transition-state theory on HSE06-D3(BJ)//r²SCAN+rVV10 gives the reaction O-[C8H11O2Si]* + Ru(EtCp)2 → O-Ru(EtCp)* + [C8H11O2Si]EtCp (Ru(EtCp)2 = bis(ethylcyclopentadienyl)ruthenium) at a full inhibitor layer of trimethoxy(phenyl)silane (bound by SiPh(OMe)3 + H* → SiC8H11O2* + CH4O; 2.1 per nm²) on amorphous SiO2 surface with an OH density of 4.1 nm⁻² (1.45 nm² cell, gas at 10 Pa) (remark: not checked against measurements; a higher saddle may lie on the way; from a constrained structure, not a true saddle; one patch of a glass that a learned potential made; the separated products may be too high; the slab has a lower form; with estimated vibrations) a log10 of the net rate per site in s⁻¹ at 150 °C, ignoring competing reactions of -45.6, a log10 of the net rate per site in s⁻¹ at 250 °C, ignoring competing reactions of -37.6 and a log10 of the net rate per site in s⁻¹ at 350 °C, ignoring competing reactions of -32.0.